Calculated properties

Q: What does r2SCAN give for AlCo₅ in P6̄2m?
A: The shear modulus G is 79 GPa and the Young modulus is 210 GPa.

Task: estimate the PBEsol result for Fe₄Ru₂Sb₃Sc₂Zr in I4/mmm.
Answer: shear modulus G 89 GPa and Young modulus 231 GPa

Q: What does r2SCAN give for brezinaite (Cr3S4) in C2/m?
A: The shear modulus G is 44 GPa and the Young modulus is 111 GPa.

Task: estimate the r2SCAN+rVV10 result for orthorhombic F₆Te.
Answer: shear modulus G 9 GPa and Young modulus 23 GPa

Q: What does r2SCAN give for cryolite-type CuF₆Na₃?
A: The shear modulus G is 28 GPa and the Young modulus is 71 GPa.

Task: estimate the r2SCAN+U result for CoFeGaO₇Sc₂ in P6₃mc.
Answer: shear modulus G 70 GPa and Young modulus 187 GPa

Q: What does r2SCAN give for Ca₅H₁₉Ni₁₆ in P4/mmm?
A: The shear modulus G is 70 GPa and the Young modulus is 178 GPa.

Task: estimate the r2SCAN result for CFe₂Mo₃ in P4₁32.
Answer: shear modulus G 82 GPa and Young modulus 220 GPa

Task: estimate the r2SCAN result for AsIn₄S₃ in I4/mmm.
Answer: shear modulus G 29 GPa and Young modulus 77 GPa

Q: What does r2SCAN+rVV10 give for LiAl(SO₃)₂·10H₂O in P1?
A: The shear modulus G is 18 GPa and the Young modulus is 46 GPa.

Task: estimate the r2SCAN+U result for CoCrLi₂O₄ in R3̄m.
Answer: shear modulus G 96 GPa and Young modulus 237 GPa

Q: What does r2SCAN give for MnSiY in P4/nmm?
A: The shear modulus G is 66 GPa and the Young modulus is 157 GPa.